| crystal | case | theory | remark | mean size of the quadrupole coupling C_Q of ⁶⁷Zn (highest of 7 quenched samples) [MHz] | scatter (1σ) of the mean size of the quadrupole coupling C_Q of ⁶⁷Zn (over 7 quenched samples) [MHz] |
|---|---|---|---|---|---|
| amorphous In-Zn-O with In:Zn = 1:2 | without defects | r2SCAN with semicore states | such values missed their lab check; a learned potential made the glass | 22.9 | 1.1 |